Q: What does LAK on r²SCAN geometries give for an O atom (bonded to 1 In and 2 Ga; 2.72 Å from the defect) at interstitial H (charge -1; as H on metal; nearest metals Ga at 1.6 Å, Ga at 2.2 Å, In at 2.2 Å, Ga at 2.8 Å and Zn at 3.0 Å) in amorphous InGaZnO4 quenched at 270 K/ps (remark: such values missed their lab check; a learned potential made the glass; usually not the lowest form at this charge)?
A: The oxygen-17 quadrupolar coupling C_Q is 4.86 MHz.